Computed values

* the reaction Rh(acac)* → Rh(CH3C(O)CHC(CH2)O)* + H* on Rh(100), acac: acetylacetonate: rev-vdW-DF2 (remark: this method puts whole depositions too far uphill) ΔE_rxn (species adsorbed separately) -0.39 eV
* elementary step CHCHCCHCH* + O* → CHCHCCHC* + OH* on Ir(100): optB88-vdW//rev-vdW-DF2 (remark: not checked against measurements) ΔE_rxn (species adsorbed separately) 0.44 eV